At the r2SCAN meta-GGA level, LaCu2Ga3 [P6/mmm] shows a lanthanum electric field gradient (Vzz) of 6.06 ×10²¹ V/m², a lanthanum electric field gradient (EFG) asymmetry parameter of 0.00, a La quadrupolar coupling constant CQ (absolute value) of 30.2 MHz, a highest La NQR frequency of 6.47 MHz, a copper electric field gradient (Vzz) of -0.78 ×10²¹ V/m² and a copper electric field gradient (EFG) asymmetry parameter of 0.00. According to r2SCAN+U, Br₆CsNpRb [P3̄1c] has a cesium electric field gradient (Vzz) of 3.40 ×10²¹ V/m², a cesium electric field gradient (EFG) asymmetry parameter of 0.00, a Cs quadrupolar coupling constant CQ (absolute value) of 0.282 MHz, a highest Cs NQR frequency of 0.060 MHz, a rubidium electric field gradient (Vzz) of 2.57 ×10²¹ V/m² and a rubidium electric field gradient (EFG) asymmetry parameter of 0.00. According to r2SCAN+rVV10, Ba₃Pd [Imm2] has a palladium electric field gradient (Vzz) of 7.37 ×10²¹ V/m², a palladium electric field gradient (EFG) asymmetry parameter of 0.19, a Pd quadrupolar coupling constant CQ (absolute value) of 118 MHz and a highest Pd NQR frequency of 35.1 MHz. According to r2SCAN meta-GGA, B₂CCu₂NY₂ [P4mm] has a copper electric field gradient (Vzz) of -1.49 ×10²¹ V/m², a copper electric field gradient (EFG) asymmetry parameter of 0.79, a Cu quadrupolar coupling constant CQ (absolute value) of 7.91 MHz, a highest Cu NQR frequency of 4.34 MHz, a carbon electric field gradient (Vzz) of -3.13 ×10²¹ V/m² and a carbon electric field gradient (EFG) asymmetry parameter of 0.00. At the r2SCAN meta-GGA level, NNbZr₃ [Pm3̄m] shows a zirconium electric field gradient (Vzz) of -12.6 ×10²¹ V/m², a zirconium electric field gradient (EFG) asymmetry parameter of 0.00, a Zr quadrupolar coupling constant CQ (absolute value) of 53.7 MHz, a highest Zr NQR frequency of 16.1 MHz, a niobium electric field gradient (Vzz) of 0.00 ×10²¹ V/m² and a nitrogen electric field gradient (Vzz) of 0.00 ×10²¹ V/m². At the r2SCAN meta-GGA level, YIrPtSi2 [P4/nmm] shows an yttrium electric field gradient (Vzz) of 2.67 ×10²¹ V/m² and an yttrium electric field gradient (EFG) asymmetry parameter of 0.00. At the r2SCAN+rVV10 level, Ag₂BaSeSiTe₃ [P1] shows a barium electric field gradient (Vzz) of -2.86 ×10²¹ V/m², a barium electric field gradient (EFG) asymmetry parameter of 0.53, a Ba quadrupolar coupling constant CQ (absolute value) of 16.3 MHz, a highest Ba NQR frequency of 8.52 MHz, a silicon electric field gradient (Vzz) of -0.71 ×10²¹ V/m² and a silicon electric field gradient (EFG) asymmetry parameter of 1. At the r2SCAN+rVV10 level, BrHg₂ISe [C2/m] shows a bromine electric field gradient (Vzz) of 39.6 ×10²¹ V/m², a bromine electric field gradient (EFG) asymmetry parameter of 0.09, a Br quadrupolar coupling constant CQ (absolute value) of 296 MHz and a highest Br NQR frequency of 148 MHz. At the r2SCAN meta-GGA level, Ge₂HfSb₂Zr [P4mm] shows a hafnium electric field gradient (Vzz) of -5.62 ×10²¹ V/m², a hafnium electric field gradient (EFG) asymmetry parameter of 0.00, a Hf quadrupolar coupling constant CQ (absolute value) of 458 MHz, a highest Hf NQR frequency of 98.1 MHz, a zirconium electric field gradient (Vzz) of -1.31 ×10²¹ V/m² and a zirconium electric field gradient (EFG) asymmetry parameter of 0.00. According to r2SCAN meta-GGA, MgSc₂Zn₃ [P4/mmm] has a scandium electric field gradient (Vzz) of 0.31 ×10²¹ V/m², a scandium electric field gradient (EFG) asymmetry parameter of 0.00, a Sc quadrupolar coupling constant CQ (absolute value) of 1.64 MHz, a highest Sc NQR frequency of 0.352 MHz, a magnesium electric field gradient (Vzz) of -0.76 ×10²¹ V/m² and a magnesium electric field gradient (EFG) asymmetry parameter of 0.00. According to r2SCAN+rVV10, AsCaCl₃Eu₂ [P4/mmm] has a calcium electric field gradient (Vzz) of -5.23 ×10²¹ V/m², a calcium electric field gradient (EFG) asymmetry parameter of 0.00, a Ca quadrupolar coupling constant CQ (absolute value) of 5.16 MHz, a highest Ca NQR frequency of 1.11 MHz, a europium electric field gradient (Vzz) of -20.2 ×10²¹ V/m² and a europium electric field gradient (EFG) asymmetry parameter of 0.16. At the r2SCAN+rVV10 level, CsMnS₃Y [Cmcm] shows a manganese electric field gradient (Vzz) of -4.01 ×10²¹ V/m², a manganese electric field gradient (EFG) asymmetry parameter of 0.38, a Mn quadrupolar coupling constant CQ (absolute value) of 32.0 MHz and a highest Mn NQR frequency of 9.34 MHz.